First-principles data

We ran HSE06 on NdZnSbO in P4/nmm and found that its undoped Seebeck coefficient (a, 600 K) is -85 μV/K, its undoped Seebeck coefficient (a, 900 K) is 8 μV/K, its undoped Seebeck coefficient (c, 600 K) is -19 μV/K and its undoped Seebeck coefficient (c, 900 K) is -54 μV/K. We ran r2SCAN+SOC on CdAg$_2$GeS$_4$ in I-42m (remark: The undoped crystal's own electrons and holes change the coefficient by 10 μV/K or more up to 10¹⁸ per cm³ at 900 K, and the second set's often at heavier doping and lower temperature too. Those values hang on the gap, and on giving electrons and holes the same relaxation time. r2SCAN usually makes a gap too narrow. HSE06 gives these bands a gap of 1.63 eV) and found that its undoped Seebeck coefficient (600 K) is -581 μV/K and its undoped Seebeck coefficient (900 K) is -393 μV/K. We ran r2SCAN+SOC on PdBiSbO$_6$ in P-31c (remark: The undoped crystal's own electrons and holes change the coefficient by 10 μV/K or more up to 10¹⁸ per cm³ at 900 K, and the second set's often at heavier doping and lower temperature too. Those values hang on the gap, and on giving electrons and holes the same relaxation time. r2SCAN usually makes a gap too narrow. HSE06 gives these bands a gap of 2.10 eV) and found that its undoped Seebeck coefficient (a, 900 K) is -85 μV/K and its undoped Seebeck coefficient (c, 900 K) is -76 μV/K. When Ge$_7$Si$_9$ in P1 is calculated with r2SCAN+SOC (remark: The undoped crystal's own electrons and holes change the coefficient by 10 μV/K or more up to 10¹⁹ per cm³ at 900 K, and the second set's often at heavier doping and lower temperature too. Those values hang on the gap, and on giving electrons and holes the same relaxation time. r2SCAN usually makes a gap too narrow. HSE06 gives these bands a gap of 1.00 eV), the undoped Seebeck coefficient (600 K) is 27 μV/K and the undoped Seebeck coefficient (900 K) is 37 μV/K. When triclinic Al2ZnB28 in P1 is calculated with r2SCAN+SOC (remark: The undoped crystal's own electrons and holes change the coefficient by 10 μV/K or more up to 10¹⁹ per cm³ at 900 K, and the second set's often at heavier doping and lower temperature too. Those values hang on the gap, and on giving electrons and holes the same relaxation time. r2SCAN usually makes a gap too narrow. HSE06 gives these bands a gap of 1.27 eV), the undoped Seebeck coefficient (600 K) is -39 μV/K and the undoped Seebeck coefficient (900 K) is -36 μV/K. When In$_2$BaTe$_4$ in Cccm is calculated with r2SCAN+SOC (remark: The undoped crystal's own electrons and holes change the coefficient by 10 μV/K or more up to 10¹⁸ per cm³ at 900 K, and the second set's often at heavier doping and lower temperature too. Those values hang on the gap, and on giving electrons and holes the same relaxation time. r2SCAN usually makes a gap too narrow. HSE06 gives these bands a gap of 1.40 eV), the undoped Seebeck coefficient (a, 600 K) is -401 μV/K, the undoped Seebeck coefficient (a, 900 K) is -284 μV/K, the undoped Seebeck coefficient (b, 600 K) is -500 μV/K, the undoped Seebeck coefficient (b, 900 K) is -319 μV/K, the undoped Seebeck coefficient (c, 600 K) is -624 μV/K and the undoped Seebeck coefficient (c, 900 K) is -426 μV/K. We ran r2SCAN+SOC on Sn$_2$Hg$_3$Ag$_4$Se$_9$ in P1 (remark: The undoped crystal's own electrons and holes change the coefficient by 10 μV/K or more up to 10¹⁸ per cm³ at 600 K and up to 10¹⁹ at 900 K, and the second set's often at heavier doping and lower temperature too. Those values, of which some even have their sign reversed, hang on the gap, and on giving electrons and holes the same relaxation time. r2SCAN usually makes a gap too narrow. HSE06 gives these bands a gap of 0.95 eV) and found that its undoped Seebeck coefficient (third, 300 K) is -736 μV/K, its undoped Seebeck coefficient (third, 600 K) is -412 μV/K and its undoped Seebeck coefficient (third, 900 K) is -298 μV/K. We ran HSE06+SOC on CuBi$_5$S$_8$ in C2 and found that its undoped Seebeck coefficient (300 K) is -271 μV/K, its undoped Seebeck coefficient (600 K) is -143 μV/K and its undoped Seebeck coefficient (900 K) is -100 μV/K. We ran r2SCAN+SOC on Cu$_3$PSe$_2$S$_2$ in Pmn2$_1$ (remark: The undoped crystal's own electrons and holes change the coefficient by 10 μV/K or more up to 10¹⁹ per cm³ at 900 K, and the second set's often at heavier doping and lower temperature too. Those values hang on the gap, and on giving electrons and holes the same relaxation time. r2SCAN usually makes a gap too narrow. HSE06 gives these bands a gap of 1.56 eV) and found that its undoped Seebeck coefficient (a, 600 K) is -87 μV/K, its undoped Seebeck coefficient (a, 900 K) is -67 μV/K, its undoped Seebeck coefficient (b, 600 K) is -394 μV/K, its undoped Seebeck coefficient (b, 900 K) is -106 μV/K, its undoped Seebeck coefficient (c, 600 K) is -311 μV/K and its undoped Seebeck coefficient (c, 900 K) is -146 μV/K. We ran HSE06+SOC on α-Mg$_3$Sb$_2$ and found that its undoped Seebeck coefficient (a, 300 K) is -669 μV/K, its undoped Seebeck coefficient (a, 600 K) is -431 μV/K, its undoped Seebeck coefficient (a, 900 K) is -343 μV/K, its undoped Seebeck coefficient (c, 300 K) is 241 μV/K, its undoped Seebeck coefficient (c, 600 K) is 85 μV/K and its undoped Seebeck coefficient (c, 900 K) is 33 μV/K. We ran r2SCAN+SOC on CuGeIrS$_4$ in Imma (remark: The undoped crystal's own electrons and holes change the coefficient by 10 μV/K or more up to 10¹⁹ per cm³ at 900 K, and the second set's often at heavier doping and lower temperature too. Those values, of which some even have their sign reversed, hang on the gap, and on giving electrons and holes the same relaxation time. r2SCAN usually makes a gap too narrow. HSE06 gives these bands a gap of 1.37 eV) and found that its undoped Seebeck coefficient (a, 600 K) is -585 μV/K, its undoped Seebeck coefficient (a, 900 K) is -419 μV/K, its undoped Seebeck coefficient (b, 600 K) is 213 μV/K, its undoped Seebeck coefficient (b, 900 K) is 26 μV/K, its undoped Seebeck coefficient (c, 600 K) is -440 μV/K and its undoped Seebeck coefficient (c, 900 K) is -348 μV/K. We ran r2SCAN+U+SOC on NiCaO$_3$ in P6$_3$mc and found that its undoped Seebeck coefficient (900 K) is 438 μV/K.